(012) orthorhombic Cd5 Rh1 Tb6 surface in No. 71 by r²SCAN => workfunction 3.2 eV
orthorhombic Be1 O2 Zn1 in No. 33 by r²SCANh => mean atomic volume 9 Å³ per atom